We ran r²SCAN+rVV10//rev-vdW-DF2 on the reaction Ru(CH3)Cp(CO)2* + H* → RuCp(CO)2* + CH4* on Ru(0001) (remark: the same calculation in rev-vdW-DF2 missed its lab check; the path may rise further; only an estimate, as no saddle converged) and found that its activation barrier with respect to the separately adsorbed reactants is 1.38 eV.
When the reaction CH3CCCCH2* + O* → CH3CCCCH* + OH* on Mo(110) is calculated with rev-vdW-DF2 (remark: this method missed its lab check), the activation barrier with respect to the separately adsorbed reactants is 1.23 eV.